Computed values

alpha-Al2O3, interstitial silicon atom, charge state +4, free-carrier scattering neglected, directionally averaged | r2SCAN + T-matrix and Boltzmann transport (remark: this method missed its lab check on dopants that give free carriers; the defect's scattering is probably a little low) | n_defect for a 10% reduction in κL at 300 K: 2.2e+19 cm^-3 | n_defect for a 50% reduction in κL at 300 K: 3.6e+20 cm^-3
Al(CH3)3Cl(ads) → Al(CH3)2Cl(ads) + CH3(ads) on Rh(211) | harmonic transition-state theory on RPBE//rev-vdW-DF2 | 300 °C reverse rate constant per site at unit coverages, log10(k/s⁻¹): -1.6
amorphous indium gallium zinc oxide with an atomic ratio of In:Ga:Zn = 2:2:1, In atom (bonded to 6 O at 2.15 to 2.48 Å), melt-quench model no. 7, without defects | HSE06 on r2SCAN geometries (remark: such values missed their lab check, which had only other elements; a learned potential made the glass; the sign means little, as η is near 1) | ¹¹⁵In NMR quadrupolar coupling parameter C_Q: -187 MHz
precursor complex for gas-phase formation of Mo(CH3O)(OH)F4 by addition of MoOF4 and CH3OH, singlet spin state | r2SCAN-D4//ωB97X-D3(BJ) (remark: not checked against measurements) | enthalpy change from the free reactants at 298 K: -34.5 kJ/mol